Relaxed structures from a DFT study of C on As's site next to C on As's site in InGaAs2 (P-4m2)

They can include metastable forms and reference structures, such as a clean host or a free molecule. Learned potentials proposed many of the starting structures, and made any amorphous part.

A periodic cell (As126C2Ga64In64, charge -2), relaxed in DD-r2SCAN (8% exact exchange):
256
Lattice="-16.578 0 11.8196 16.578 0 11.8196 0 16.578 -11.8196" pbc="T T T"
As 0 14.64 -10.258
Ga -2.039 14.533 -8.861
Ga 2.038 14.533 -8.861
In 0 8.265 -5.889
In -4.128 12.419 -5.893
In 0 12.419 -5.898
In 4.127 12.419 -5.893
In 0 16.557 -5.929
As 0 6.204 -4.285
As -4.118 10.341 -4.286
As 0 10.344 -4.301
As 4.117 10.342 -4.286
As -8.289 14.511 -4.319
As -4.128 14.526 -4.34
As 0 14.498 -4.311
As 4.127 14.526 -4.34
As 8.288 14.511 -4.319
Ga -6.211 10.353 -2.953
Ga 6.21 10.353 -2.953
Ga -10.368 14.514 -2.953
Ga -6.205 14.515 -2.97
Ga -2.071 14.492 -2.952
Ga 2.07 14.492 -2.952
Ga 6.204 14.515 -2.97
Ga 10.368 14.514 -2.953
Ga -2.048 6.176 -2.868
Ga 2.047 6.176 -2.868
Ga -2.041 10.305 -2.895
Ga 2.04 10.305 -2.895
As -6.21 12.438 -1.602
As -2.07 12.416 -1.586
As 2.069 12.416 -1.586
As 6.209 12.438 -1.602
As -2.072 16.573 -1.595
As 2.072 16.573 -1.595
As -1.942 4.144 -1.452
As 1.942 4.145 -1.452
As -1.993 8.238 -1.504
As 1.992 8.238 -1.504
In -4.113 4.144 -0.008
In 4.112 4.145 -0.008
In -4.124 8.247 0.005
In 4.123 8.248 0.005
In 0 12.342 0.015
In -8.289 12.433 -0.008
In -4.143 12.417 0.008
In 4.142 12.417 0.008
In 8.289 12.433 -0.008
In -12.436 12.45 0.009
In 12.435 12.45 0.009
In 0 16.549 0.004
In -4.146 16.576 0
In 4.145 16.576 0
In 0 0.415 0.256
In -0.001 7.874 0.256
In 0 4.145 0.492
As -4.004 2.089 1.611
As 4.003 2.089 1.611
C 0 2.172 1.628
C 0 6.117 1.628
As -8.242 6.215 1.599
As -4.004 6.2 1.611
As 4.003 6.2 1.61
As 8.241 6.215 1.599
As -0.001 10.227 1.562
As -4.129 10.343 1.594
As 4.128 10.343 1.594
As -12.434 10.365 1.596
As -8.285 10.36 1.594
As 8.284 10.36 1.594
As 12.433 10.365 1.596
As -12.45 14.524 1.594
As -8.294 14.507 1.594
As -4.145 14.502 1.596
As 0 14.457 1.587
As 4.144 14.502 1.596
As 8.293 14.507 1.594
As 12.449 14.524 1.594
Ga -1.684 2.109 2.758
Ga 1.684 2.109 2.758
Ga -1.685 6.18 2.758
Ga 1.684 6.18 2.758
Ga -6.114 2.074 2.927
Ga 6.113 2.074 2.927
Ga -6.114 6.215 2.927
Ga 6.113 6.215 2.927
Ga -10.331 6.216 2.954
Ga 10.33 6.216 2.954
Ga -2.039 10.334 2.959
Ga 2.038 10.334 2.959
Ga -14.51 10.369 2.96
Ga -10.361 10.359 2.96
Ga -6.197 10.362 2.95
Ga 6.196 10.362 2.95
Ga 10.36 10.359 2.96
Ga 14.509 10.369 2.96
Ga -10.382 14.505 2.95
Ga -6.218 14.508 2.96
Ga -2.069 14.498 2.96
Ga 2.068 14.498 2.96
Ga 6.217 14.508 2.96
Ga 10.381 14.505 2.95
As -2.022 0.063 4.243
As 2.021 0.063 4.243
As -1.983 4.145 4.201
As 1.983 4.145 4.201
As -2.022 8.226 4.243
As 2.021 8.226 4.243
As -6.182 4.144 4.296
As 6.181 4.145 4.296
As -10.363 8.284 4.326
As -6.195 8.285 4.304
As 6.194 8.285 4.304
As 10.362 8.284 4.326
As -14.512 12.442 4.315
As -10.372 12.43 4.325
As -6.207 12.436 4.325
As -2.067 12.425 4.315
As 2.066 12.425 4.315
As 6.206 12.437 4.325
As 10.371 12.43 4.325
As 14.511 12.442 4.315
In -4.054 4.145 5.816
In 4.053 4.145 5.816
In -8.27 0.005 5.899
In -4.086 0.026 5.856
In 4.086 0.026 5.856
In 8.269 0.005 5.899
In -12.43 4.145 5.924
In -8.257 4.144 5.892
In 0 4.145 5.888
In 8.256 4.144 5.892
In 12.429 4.144 5.924
In -12.441 8.27 5.932
In -8.27 8.284 5.899
In -4.087 8.263 5.856
In 0 8.311 5.891
In 4.086 8.263 5.856
In 8.269 8.283 5.899
In 12.44 8.27 5.932
In -8.289 12.433 5.908
In -4.128 12.448 5.927
In 0 12.448 5.921
In 4.127 12.448 5.927
In 8.288 12.433 5.909
As -12.461 2.088 7.539
As -8.284 2.076 7.497
As -4.12 2.092 7.468
As 0 2.065 7.49
As 4.119 2.092 7.468
As 8.283 2.076 7.497
As 12.46 2.088 7.539
As -12.461 6.201 7.539
As -8.284 6.212 7.497
As -4.12 6.197 7.468
As 0 6.224 7.49
As 4.119 6.197 7.468
As 8.283 6.212 7.497
As 12.46 6.201 7.539
As -4.128 10.341 7.48
As 4.127 10.341 7.48
As -8.289 10.356 7.501
As 0 10.369 7.509
As 8.288 10.356 7.501
As -4.118 14.525 7.533
As 0 14.523 7.519
As 4.117 14.526 7.533
Ga -6.197 2.081 8.839
Ga 6.197 2.081 8.839
Ga -6.198 6.208 8.839
Ga 6.197 6.208 8.839
Ga -6.205 10.352 8.849
Ga 6.204 10.352 8.849
Ga -10.364 2.079 8.862
Ga -2.063 2.07 8.853
Ga 2.062 2.07 8.853
Ga 10.364 2.078 8.862
Ga -10.364 6.21 8.862
Ga -2.063 6.219 8.853
Ga 2.062 6.219 8.853
Ga 10.363 6.21 8.862
Ga -2.071 10.375 8.868
Ga 2.07 10.375 8.868
Ga -2.041 14.562 8.924
Ga 2.04 14.562 8.924
Ga -14.531 2.113 8.951
Ga 14.53 2.113 8.951
As -10.372 0.005 10.229
As -6.214 0.01 10.215
As 6.213 0.01 10.215
As 10.371 0.005 10.229
As -10.373 4.145 10.228
As -6.217 4.144 10.219
As -2.071 4.145 10.223
As 2.07 4.145 10.223
As 6.216 4.144 10.219
As 10.372 4.144 10.228
As -10.372 8.284 10.229
As -6.214 8.279 10.215
As -2.073 8.294 10.225
As 2.072 8.294 10.225
As 6.213 8.279 10.215
As 10.371 8.284 10.229
As -6.21 12.429 10.217
As 6.209 12.429 10.217
As -2.07 12.451 10.234
As 2.069 12.451 10.234
In -12.455 0.042 11.824
In -8.294 0.007 11.815
In 8.293 0.007 11.815
In 12.454 0.041 11.825
In -8.299 4.144 11.816
In -4.145 4.144 11.817
In 0 4.145 11.821
In 4.144 4.144 11.817
In 8.298 4.144 11.816
In -8.294 8.282 11.815
In -4.146 8.291 11.819
In -0.001 8.318 11.824
In 4.145 8.291 11.819
In 8.293 8.282 11.815
In -0.001 12.526 11.835
As -8.337 2.074 13.419
As -4.16 2.072 13.417
As 0 2.06 13.412
As 4.159 2.072 13.417
As 8.336 2.074 13.419
As -4.16 6.217 13.417
As 0 6.229 13.412
As 4.159 6.217 13.417
As -0.001 10.41 13.407
Ga -6.248 2.073 14.774
Ga -2.079 2.071 14.778
Ga 2.078 2.071 14.778
Ga 6.247 2.073 14.774
Ga -2.079 6.218 14.778
Ga 2.078 6.218 14.778
As -10.384 0.004 16.124
As -6.216 0.005 16.146
As -2.07 0 16.141
As 2.069 0 16.141
As 6.215 0.005 16.146
As 10.383 0.004 16.124
As -6.228 4.144 16.14
As -2.073 4.144 16.141
As 2.072 4.145 16.141
As 6.227 4.144 16.14
As -2.07 8.289 16.141
As 2.069 8.29 16.141
In 0 4.144 17.75
In -4.138 0.019 17.752
In 0 0.024 17.75
In 4.137 0.019 17.752
As 0 2.085 19.354
As -1.993 0.051 22.135
As 1.992 0.051 22.135

A periodic cell (As126C2Ga64In64, charge +2), relaxed in r2SCAN:
256
Lattice="-16.6121 0 11.8449 16.6121 0 11.8449 0 16.6121 -11.8449" pbc="T T T"
As 0.038 14.664 -10.275
Ga -2.068 14.582 -8.912
In -0.005 8.314 -5.919
In -4.14 12.471 -5.933
In -0.008 12.465 -5.915
In 4.159 12.459 -5.912
In -8.319 16.607 -5.906
In 8.317 16.605 -5.911
As -0.006 6.228 -4.308
As -4.147 10.389 -4.329
As -0.005 10.385 -4.319
As 4.153 10.38 -4.314
As -8.331 14.538 -4.304
As -4.163 14.546 -4.33
As 4.154 14.547 -4.332
As 8.328 14.535 -4.312
As -0.005 14.563 -4.35
Ga -6.225 10.389 -2.964
Ga -2.079 10.382 -2.959
Ga 2.072 10.401 -2.963
Ga 6.233 10.386 -2.959
Ga -6.241 14.543 -2.957
Ga -2.08 14.546 -2.975
Ga 2.07 14.546 -2.978
Ga 6.238 14.543 -2.966
Ga -2.072 6.224 -2.929
Ga 2.06 6.291 -2.946
Ga -10.389 14.523 -2.919
Ga 10.408 14.541 -2.945
As -2.084 8.302 -1.584
As 2.071 8.334 -1.573
As -6.228 12.463 -1.6
As -2.079 12.465 -1.61
As 2.072 12.472 -1.605
As 6.233 12.464 -1.604
As -10.613 16.601 -1.563
As -6.318 16.609 -1.582
As 2.073 16.609 -1.6
As 2.078 4.203 -1.503
In -8.308 8.31 0.003
In -4.168 8.313 0.007
In -0.013 8.263 0.014
In 4.165 8.31 0.004
In 8.314 8.303 0.007
In -0.007 12.438 -0.011
In -12.422 12.451 0.025
In -8.295 12.454 0.007
In -4.149 12.467 -0.004
In 4.154 12.458 -0.015
In 8.305 12.459 0
In 12.455 12.455 0.01
In -8.441 16.604 -0.003
In -0.017 16.606 -0.013
In 4.165 16.61 -0.015
In 8.358 16.609 -0.003
In 12.601 16.605 -0.005
In -0.04 4.117 0.067
C 0.622 2.033 1.583
As -8.317 6.231 1.602
As -4.175 6.238 1.608
As -0.006 6.182 1.649
As 4.163 6.238 1.611
As 8.318 6.227 1.608
As -12.461 10.371 1.608
As -8.305 10.383 1.61
As -4.157 10.392 1.599
As -0.006 10.357 1.596
As 4.155 10.387 1.595
As 8.313 10.382 1.601
As 12.462 10.381 1.606
As -8.314 14.535 1.597
As -4.157 14.54 1.599
As -0.009 14.523 1.583
As 4.157 14.533 1.585
As 8.307 14.537 1.599
As 12.465 14.54 1.595
As -12.49 14.552 1.579
C -0.611 2.159 1.777
Ga -2.273 2.118 2.925
Ga 2.243 2.083 2.888
Ga 2.076 10.364 2.947
Ga -10.389 14.549 2.946
Ga 2.074 14.513 2.925
Ga -10.393 6.236 2.963
Ga -6.252 6.231 2.976
Ga -2.115 6.228 2.982
Ga 2.097 6.213 2.981
Ga 6.247 6.224 2.97
Ga 10.395 6.224 2.974
Ga -14.536 10.386 2.973
Ga -10.383 10.382 2.97
Ga -6.225 10.393 2.974
Ga -2.082 10.378 2.958
Ga 6.234 10.374 2.953
Ga 10.386 10.381 2.971
Ga 14.538 10.4 2.966
Ga -14.54 14.498 2.967
Ga -6.227 14.542 2.966
Ga -2.076 14.54 2.956
Ga 6.225 14.539 2.955
Ga 10.378 14.54 2.962
As -2.088 0.047 4.286
As 2.079 0.016 4.268
As -6.255 4.149 4.335
As -2.111 4.149 4.324
As 2.073 4.116 4.296
As 6.235 4.14 4.322
As -10.389 8.304 4.334
As -6.234 8.312 4.328
As -2.086 8.308 4.326
As 2.076 8.297 4.322
As 6.236 8.304 4.322
As 10.393 8.301 4.333
As -14.536 12.449 4.346
As 2.073 12.448 4.307
As -10.393 12.47 4.316
As -6.22 12.473 4.34
As -2.092 12.463 4.319
As 6.249 12.459 4.313
As 10.386 12.465 4.327
As 14.552 12.496 4.303
As -10.373 16.603 4.332
As -6.218 16.61 4.337
As 2.072 16.608 4.267
As 10.363 16.609 4.335
In -4.156 0.01 5.913
In 0.003 0.031 5.881
In 4.141 0.009 5.904
In -4.183 4.147 5.939
In -0.011 4.121 5.9
In 4.153 4.127 5.912
In 8.312 4.145 5.928
In 12.467 4.143 5.946
In -8.325 4.15 5.945
In -12.467 8.308 5.931
In -8.308 8.313 5.926
In -4.161 8.312 5.928
In -0.005 8.287 5.913
In 4.158 8.286 5.912
In 8.312 8.305 5.92
In 12.468 8.3 5.936
In -0.009 12.422 5.893
In 4.163 12.409 5.881
In -8.31 12.469 5.919
In 8.31 12.462 5.933
In -4.145 16.608 5.943
In 0.037 16.605 5.88
In 4.11 16.606 5.878
In -4.143 12.482 5.955
As -12.455 2.066 7.51
As -8.338 2.066 7.542
As -4.175 2.07 7.532
As -0.008 2.069 7.522
As 4.156 2.066 7.524
As 8.323 2.07 7.529
As -12.472 6.225 7.543
As -8.306 6.236 7.524
As -4.158 6.233 7.521
As -0.004 6.206 7.499
As 4.148 6.211 7.507
As 8.304 6.229 7.515
As 12.469 6.218 7.544
As -8.308 10.39 7.519
As -4.153 10.39 7.529
As -0.003 10.367 7.516
As 4.156 10.364 7.516
As 8.311 10.381 7.519
As -0.005 14.538 7.514
As 4.175 14.526 7.494
As 12.493 2.064 7.554
As -4.097 14.56 7.574
Ga -14.546 2.494 8.639
Ga 2.092 14.04 8.598
Ga 14.55 2.036 8.946
Ga -10.396 2.067 8.928
Ga -6.253 2.069 8.898
Ga -2.09 2.073 8.884
Ga 2.075 2.068 8.88
Ga 6.24 2.07 8.884
Ga 10.399 2.068 8.896
Ga -10.375 6.244 8.884
Ga -6.23 6.232 8.889
Ga -2.076 6.224 8.874
Ga 2.07 6.195 8.865
Ga 6.227 6.22 8.874
Ga 10.374 6.235 8.884
Ga 2.075 10.29 8.864
Ga -6.233 10.387 8.887
Ga -2.077 10.378 8.887
Ga 6.237 10.365 8.878
Ga -2.032 14.566 8.982
As -2.11 -0.001 10.248
As 2.071 4.139 10.243
As 6.226 4.15 10.239
As -10.364 4.164 10.241
As -6.227 4.153 10.247
As -2.081 4.153 10.24
As 10.363 4.158 10.238
As -6.229 8.309 10.248
As -2.077 8.303 10.243
As 6.229 8.296 10.243
As 10.378 8.311 10.245
As 6.263 -0.001 10.251
As 10.474 0 10.266
As 14.523 4.114 10.294
As -10.376 8.309 10.252
As 2.073 8.256 10.25
As 2.076 12.341 10.298
As 6.236 12.438 10.25
As -6.226 12.46 10.252
As -2.068 12.456 10.265
In -15.93 0.041 11.719
In -12.848 0.004 11.801
In -4.205 -0.001 11.839
In -4.15 4.154 11.846
In -0.008 4.164 11.837
In 4.151 4.157 11.835
In 8.291 4.156 11.848
In -4.152 8.307 11.847
In -0.007 8.329 11.846
In 4.157 8.302 11.843
In -12.386 4.162 11.878
In -8.289 4.155 11.855
In 12.408 4.17 11.857
In -0.026 12.522 11.891
As -12.346 2.043 13.397
As -8.274 2.067 13.436
As -4.143 2.073 13.441
As -0.01 2.078 13.428
As 4.141 2.077 13.428
As 8.262 2.074 13.44
As 12.33 2.074 13.414
As -4.15 6.229 13.445
As -0.004 6.242 13.438
As 4.149 6.227 13.442
As 0.006 10.411 13.449
Ga -10.309 2.056 14.819
Ga -6.203 2.068 14.813
Ga -2.07 2.073 14.803
Ga 2.065 2.092 14.772
Ga 6.197 2.072 14.805
Ga 10.302 2.07 14.824
Ga -2.075 6.242 14.804
Ga 2.071 6.242 14.796
As -2.075 0 16.179
As 6.221 -0.001 16.178
As -6.219 4.142 16.18
As 6.228 4.15 16.168
As -2.09 4.154 16.164
As 2.069 4.156 16.155
As -2.076 8.315 16.171
As 2.072 8.304 16.174
In -0.009 4.186 17.74
In 4.145 4.186 17.744
As -0.02 2.068 19.353
As -1.771 0.033 22.223

A periodic cell (As126C2Ga64In64, charge -2), relaxed in r2SCAN:
256
Lattice="-16.6121 0 11.8449 16.6121 0 11.8449 0 16.6121 -11.8449" pbc="T T T"
As 0 14.671 -10.279
Ga -2.043 14.563 -8.88
Ga 2.042 14.563 -8.88
In 0 8.282 -5.901
In -4.136 12.445 -5.905
In 0 12.444 -5.911
In 4.135 12.445 -5.905
In -0.001 16.59 -5.942
As 0 6.217 -4.293
As -4.126 10.363 -4.294
As 0 10.365 -4.309
As 4.125 10.363 -4.294
As -8.306 14.541 -4.327
As 0 14.528 -4.319
As 8.306 14.541 -4.327
As -4.137 14.556 -4.348
As 4.136 14.556 -4.348
Ga -6.223 10.374 -2.96
Ga 6.222 10.374 -2.96
Ga -10.39 14.544 -2.96
Ga -6.217 14.545 -2.977
Ga -2.075 14.521 -2.958
Ga 2.074 14.522 -2.958
Ga 6.216 14.545 -2.977
Ga 10.389 14.544 -2.96
Ga -2.052 6.189 -2.874
Ga 2.051 6.189 -2.874
Ga -2.045 10.326 -2.901
Ga 2.044 10.326 -2.901
As -2.074 12.441 -1.59
As 2.073 12.441 -1.59
As -6.223 12.464 -1.607
As 6.222 12.464 -1.607
As -2.077 16.607 -1.6
As 2.076 16.607 -1.6
As -1.945 4.153 -1.455
As 1.945 4.153 -1.455
As -1.997 8.255 -1.507
As 1.996 8.255 -1.507
In -4.121 4.153 -0.008
In 4.12 4.153 -0.008
In -4.132 8.264 0.005
In 4.131 8.264 0.005
In -4.151 12.442 0.009
In 0 12.367 0.015
In 4.15 12.442 0.009
In -12.462 12.476 0.009
In -8.307 12.459 -0.008
In 8.306 12.459 -0.008
In 12.461 12.476 0.009
In -4.154 16.61 0
In 0 16.583 0.004
In 4.153 16.61 0
In 0 0.416 0.257
In 0 7.89 0.257
In 0 4.153 0.493
As -4.011 2.093 1.615
As 4.01 2.093 1.615
C -0.001 2.177 1.633
C 0 6.129 1.633
As -8.259 6.228 1.604
As -4.011 6.213 1.615
As 4.01 6.213 1.615
As 8.258 6.228 1.604
As 0 10.247 1.566
As -12.46 10.386 1.6
As -8.302 10.382 1.599
As -4.137 10.364 1.599
As 4.136 10.364 1.599
As 8.301 10.382 1.599
As 12.459 10.386 1.6
As -8.311 14.537 1.599
As -4.153 14.532 1.6
As 0 14.487 1.592
As 4.152 14.532 1.6
As 8.31 14.537 1.599
As -12.476 14.554 1.599
As 12.475 14.554 1.599
Ga -1.687 2.113 2.764
Ga 1.686 2.113 2.764
Ga -1.687 6.193 2.764
Ga 1.686 6.193 2.764
Ga -6.126 2.078 2.934
Ga 6.125 2.078 2.934
Ga -6.126 6.228 2.934
Ga 6.125 6.228 2.934
Ga -10.352 6.229 2.96
Ga 10.351 6.229 2.96
Ga -14.54 10.39 2.967
Ga -10.382 10.381 2.966
Ga -6.21 10.383 2.957
Ga -2.043 10.356 2.965
Ga 2.042 10.356 2.965
Ga 6.209 10.383 2.957
Ga 10.381 10.381 2.966
Ga 14.539 10.39 2.967
Ga -10.403 14.535 2.957
Ga -6.231 14.538 2.966
Ga -2.073 14.528 2.967
Ga 2.072 14.528 2.967
Ga 6.23 14.538 2.966
Ga 10.402 14.535 2.957
As -1.987 4.153 4.209
As 1.986 4.153 4.209
As -2.026 0.063 4.251
As 2.025 0.063 4.251
As -6.194 4.153 4.303
As 6.194 4.153 4.303
As -2.026 8.243 4.251
As 2.025 8.243 4.251
As -10.384 8.301 4.334
As -6.208 8.302 4.313
As 6.207 8.302 4.313
As 10.383 8.301 4.334
As -14.542 12.468 4.323
As -10.394 12.456 4.333
As -6.219 12.462 4.333
As -2.071 12.45 4.323
As 2.07 12.45 4.323
As 6.219 12.462 4.333
As 10.393 12.456 4.333
As 14.541 12.468 4.323
In -4.062 4.153 5.828
In 4.061 4.153 5.828
In -8.287 0.005 5.912
In -4.095 0.026 5.869
In 4.094 0.026 5.869
In 8.286 0.005 5.912
In -12.456 4.153 5.936
In -8.274 4.153 5.905
In 0 4.153 5.9
In 8.273 4.153 5.905
In 12.455 4.153 5.936
In -12.467 8.287 5.945
In -8.287 8.301 5.912
In -4.095 8.28 5.869
In 0 8.328 5.903
In 4.094 8.28 5.869
In 8.286 8.301 5.912
In 12.466 8.287 5.945
In -8.307 12.459 5.921
In -4.136 12.474 5.939
In 0 12.474 5.934
In 4.135 12.474 5.939
In 8.306 12.459 5.921
As -8.301 2.081 7.514
As -4.128 2.096 7.484
As 0 2.069 7.506
As 4.127 2.096 7.484
As 8.3 2.081 7.514
As -8.301 6.225 7.514
As -4.128 6.21 7.484
As 0 6.237 7.506
As 4.127 6.21 7.484
As 8.3 6.225 7.514
As -8.306 10.378 7.518
As -4.136 10.362 7.496
As 0 10.39 7.526
As 4.136 10.362 7.496
As 8.306 10.378 7.518
As 0 14.553 7.536
As -12.487 2.092 7.557
As 12.486 2.092 7.557
As -12.487 6.214 7.557
As 12.486 6.214 7.557
As -4.126 14.556 7.551
As 4.125 14.556 7.551
Ga -10.386 2.083 8.881
Ga -6.21 2.086 8.858
Ga -2.067 2.074 8.872
Ga 2.066 2.074 8.872
Ga 6.209 2.086 8.858
Ga 10.385 2.083 8.881
Ga -10.386 6.223 8.881
Ga -6.21 6.22 8.858
Ga -2.067 6.232 8.872
Ga 2.066 6.232 8.872
Ga 6.209 6.221 8.858
Ga 10.385 6.223 8.881
Ga -6.217 10.373 8.868
Ga -2.075 10.397 8.887
Ga 2.074 10.397 8.887
Ga 6.216 10.373 8.868
Ga -2.045 14.592 8.944
Ga 2.044 14.592 8.944
Ga -14.561 2.117 8.971
Ga 14.56 2.117 8.971
As -10.394 0.005 10.25
As -6.226 0.01 10.236
As 6.225 0.01 10.236
As 10.393 0.005 10.25
As -10.395 4.153 10.25
As -6.23 4.153 10.24
As -2.075 4.153 10.243
As 2.074 4.153 10.243
As 6.229 4.153 10.24
As 10.394 4.153 10.25
As -10.394 8.301 10.25
As -6.226 8.296 10.236
As -2.077 8.311 10.245
As 2.076 8.311 10.245
As 6.225 8.296 10.236
As 10.393 8.301 10.25
As -6.223 12.454 10.238
As 6.222 12.454 10.238
As -2.074 12.477 10.254
As 2.073 12.477 10.254
In -12.481 0.042 11.85
In -8.311 0.007 11.84
In 8.31 0.007 11.84
In 12.48 0.042 11.85
In -8.316 4.153 11.841
In -4.154 4.153 11.842
In 0 4.153 11.846
In 4.153 4.153 11.842
In 8.315 4.153 11.841
In -8.311 8.299 11.84
In -4.154 8.308 11.845
In 0 8.336 11.849
In 4.153 8.308 11.845
In 8.31 8.299 11.84
In 0 12.551 11.86
As -8.354 2.078 13.448
As -4.169 2.077 13.446
As 0 2.064 13.442
As 4.168 2.077 13.446
As 8.353 2.078 13.448
As -4.169 6.23 13.446
As 0 6.242 13.442
As 4.168 6.23 13.446
As 0 10.431 13.437
Ga -6.261 2.077 14.805
Ga -2.083 2.076 14.81
Ga 2.082 2.076 14.81
Ga 6.26 2.077 14.805
Ga -2.083 6.23 14.81
Ga 2.082 6.23 14.81
As -10.405 0.004 16.157
As -6.229 0.005 16.179
As -2.075 0 16.175
As 2.074 0 16.175
As 6.228 0.005 16.179
As 10.404 0.004 16.157
As -6.24 4.153 16.174
As -2.077 4.153 16.175
As 2.076 4.153 16.175
As 6.239 4.153 16.174
As -2.075 8.307 16.175
As 2.074 8.307 16.175
In -4.146 0.019 17.79
In 0 0.025 17.788
In 4.145 0.019 17.79
In 0 4.153 17.788
As 0 2.089 19.397
As -1.997 0.051 22.182
As 1.996 0.051 22.182
